intermetallic Sr3Mg2Cd2La (space group I4mm) by PET-MAD-S 1.6 (machine-learned potential) => E_f -0.20 eV/atom
yttrium germanide Y5Ge3 (space group P6_3/mcm), substitutional Au impurity at the Ge site, 1 in 12 by HSE12s => D(E) averaged from about 0.4 eV below to about 0.4 eV above EF 0.511 states/eV per atom
CsRbI2Cl12 (space group R-3m) by r²SCAN => E_f -0.79 eV/atom
In3Ga5Al2P6As4 (space group C2) by r2SCAN+D3(BJ) => hole eff. mass (directional harmonic avg.) 0.205 m₀
AgGaP2Se6 (space group P-31c), sheet, 1 layer by r2SCAN+D3(BJ) => ionisation energy 5.62 eV
rubidium vanadium nitride RbVN2 (space group Fd-3m), substitutional P impurity at the N site, 1 in 16 by r²SCAN (remark: doubtful: the cell's symmetry or starting geometry may have kept it from a lower structure) => cell length a 8.360 angstrom, mean distance between the dopant and its 2 nearest neighbours 2.197 angstrom, relative variation of the volume per atom 4.289 %
Bi4SnSiO10 (space group Cm) by LAK (remark: doubtful) => hole eff. mass (directional harmonic avg.) 1.555 m₀
radium cobalt fluoride RaCo2F6 (space group P-31m), neutral Co vacancy defect, 27-atom cell by r²SCAN (remark: doubtful) => calculated largest Eg near the Fermi energy 1.119 eV
xenotime-type HoAsO4(110), 10.0 Å film by PBEsol => largest local magnetic moment (spin contribution) 3.885 μB
CdSiSb2 (space group I-42d) by PET-OMat-S+D3(BJ) (machine-learned potential) => minimum optical phonon frequency ω_min at the Γ point (imaginary modes negative) 14.93 1/cm
intermetallic PdSn4 (space group C2/m), substitutional Au impurity at the Pd site, 1 in 6 by LDA (remark: doubtful: it includes the strain energy of another functional's geometry) => substitution energy E_sub 0.80 eV
Ta2NbCN2 (space group P3m1), W substituting for Nb, 1 in 4 by HSE06 => D(E) averaged from about 0.4 eV below to about 0.4 eV above EF 0.307 states/eV per atom
SiBiTe3 (space group R-3) by HSE06+D3 => average electron effective mass 0.15 m₀
Ag2Ga2SSe3 (space group C2) by BEEF-vdW => average electron effective mass 0.10 m₀
intermetallic Ti3Pt5 (space group P4/mmm), neutral Pt vacancy defect (next to 2 Pt and 8 Ti), 32-atom cell, Pt-rich by HSE06 (remark: doubtful: it includes the strain energy of another functional's geometry) => formation energy 2.89 eV
trirutile Cr2TeO6 by HSE03 => magnetization M 0.67 μB/atom